| formula | symmetry | method | remark | alloy formation enthalpy from the R-3m parent compounds InBiS2 and InSbS2 [meV atom⁻¹] |
|---|---|---|---|---|
| In4BiSb3S8 | R-3m | BEEF-vdW | doubtful: it includes the strain energy of another functional's geometry | -0.561 |